crystal & space group & functional & remark & ΔHf [eV atom⁻¹] \\
\hline
Mn3Ga & Pmm2 & PBEsol & doubtful & 0.00 \\